| formula | symmetry | system | method | remark | surface energy [J/m2] |
|---|---|---|---|---|---|
| CaCoC$_{2}$ (calcium cobalt carbide) | Amm2 | (111) face | r²SCAN | - | 1.30 |
| Ga$_{2}$GeO$_{5}$ | Pnma | (010) face | r²SCAN | - | 0.60 |
| NaInCl$_{4}$ (sodium tetrachloroindate) | Pbcn | (101) face | r2SCAN+rVV10 | - | 0.25 |
| intermetallic TiAuAl | P6$_{3}$/mmc | (10-12) face | r2SCAN+rVV10 | - | 1.76 |
| HfRh$_{3}$B (hafnium rhodium boride) | Pm-3m | (111) face | r2SCAN+rVV10 | - | 2.57 |
| RbVN$_{2}$ (rubidium vanadium nitride) | I-42d | (301) face | r2SCAN+rVV10 | may be polar | 1.55 |
| Ca$_{3}$Al$_{3}$SbSi$_{2}$O$_{14}$ | P321 | (10-10) face | r²SCAN | - | 1.19 |
| Y2Zn16In | R3m | (12-32) surface | r²SCAN | - | 1.19 |